| Compound | Symmetry | Case | Theory | Bulk modulus B [GPa] | lab value |
|---|---|---|---|---|---|
| rhombohedral Al2RuScO6 | R3, rhombohedral | - | PET-OMat-S (machine-learned potential) | 194 | - |
| Fe4Ni | Fmmm | - | PET-OMat-S (machine-learned potential) | 151 | Fe0.8Ni0.2 (alloy, ε (hcp), P63/mmc): bulk modulus = 171.8 GPa (high-pressure phase, extrapolated to zero pressure, diamond-anvil XRD) |
| SnSi3C2Ge2 | Cmm2 | - | GFN1-xTB (tight binding) | 121 | - |
| LaAl2 | Fd-3m | on the lattice of CaAl2 | DFT-PBEsol | 84 | unstrained LaAl2 (Fd-3m): bulk modulus = 69 GPa |